orthorhombic CoMoNbTi in Imm2, (100) surface plane, 9.6 Å thick film by PBEsol → DOS near EF (about ±0.2 eV) 1.231 states/eV per atom
GdB2, (11-20) film, about 8 Å thick, with Hf for the outermost Gd by HSE06 → DOS near EF (about ±0.2 eV) 0.400 states/eV per atom, DOS spin polarization near EF -8.22 %, maximum local spin moment 7.092 Bohr magnetons
rhombohedral MgB in R-3m, (11-20) surface plane, 7.8 Å thick film by HISS → DOS near EF (about ±0.2 eV) 0.233 states/eV per atom
Ta4N5, slab cut parallel to the (100) plane, with a thickness of about 14 Å by HSEsol → DOS near EF (about ±0.2 eV) 0.218 states/eV per atom
TiTa2NbC4 in P4mm, (110) surface, 11.0 Å film by BEEF-vdW → DOS near EF (about ±0.2 eV) 0.382 states/eV per atom
HfZrCoNi in Amm2, (110) surface, 3.8 Å film by r2SCAN → DOS near EF (about ±0.2 eV) 0.939 states/eV per atom
tetragonal Al3CoRhIr in P4mm, (110) surface plane, 8.3 Å thick film by HSEsol → DOS near EF (about ±0.2 eV) 0.262 states/eV per atom, DOS spin polarization near EF -4.83 %, maximum local spin moment 1.557 Bohr magnetons
tetragonal ScYSi in I4/mmm, (100) surface plane, 8.3 Å thick film by MS1 → DOS near EF (about ±0.2 eV) 1.245 states/eV per atom
GaInYLa, slab cut parallel to the (110) plane, about 8 Å thick, with thallium in place of the outermost indium by PBEsol → DOS near EF (about ±0.2 eV) 1.244 states/eV per atom
tetragonal Pd2ZrLa in P4/mmm, (110) surface plane, 7.1 Å thick film by PBEsol (remark: doubtful) → DOS near EF (about ±0.2 eV) 0.798 states/eV per atom
monoclinic TiSiNbGe3 in C2, (100) surface plane, 4.3 Å thick film by HSE06 → DOS near EF (about ±0.2 eV) 0.208 states/eV per atom
trigonal PdPt2LaSi2 in P-3m1, (11-20) surface plane, 10.5 Å thick film by r²SCAN+SOC → DOS near EF (about ±0.2 eV) 0.436 states/eV per atom
cubic RhCa2 in Fm-3m, (111) surface plane, 11.8 Å thick film by HSE06 → DOS near EF (about ±0.2 eV) 0.700 states/eV per atom
Co4Ni5 in I4/mmm, (100) surface, 3.7 Å film by r²SCAN+rVV10 → DOS near EF (about ±0.2 eV) 1.138 states/eV per atom, DOS spin polarization near EF -73.73 %, maximum local spin moment 2.136 Bohr magnetons
Sc5PSe4 in I4/m, (100) surface, 17.0 Å film by LDA → DOS near EF (about ±0.2 eV) 0.616 states/eV per atom
Au3In5Sb in Imm2 by LDA → DOS near EF (about ±0.2 eV) 0.328 states/eV per atom